Simulation summary

At the r²SCAN molecular dynamics level, the recoil ejection of SiF from the surface of Si(100)-(2×1), with one OH and one H on each dimer, and every OH on the same side of the row, then modified (OH replaced by F: 3.4 per nm²) (kick along the outward normal to the group SiF as a whole, which has 3 Si-Si bonds to the surface and whose Si lies 1.51 Å below the highest atom, 1.18 nm² cell at 0 K) (remark: this method missed its lab check on differences between elements' cohesive energies; a weaker kick sends it skimming sideways, and might free it in the end; the threshold for a recoil of one of its atoms alone could be quite different) shows a threshold recoil energy of 8.44 eV and a threshold recoil energy / frozen-atom removal energy of 1.32.